First-principles data

InGa2B3N6 (P3m1) was studied in GGA-PBE, where its lattice parameter a equals 2.958 Å, its lattice constant c equals 14.89 Å, its mass per unit volume equals 5.457 g/cc, its average nearest-neighbor distance equals 1.692 Å, its minimum first-shell distance around In equals 2.047 Å and its longest In–X distance (X = first-shell neighbor) equals 2.118 Å.
Within PET-OMat-S+D3(BJ) (machine-learned potential), ZrHf₃O₈ (C222, No. 21) (biaxial ε∥ = +2%, (010) plane) is found to have a V/N of 14.3 Å³/atom.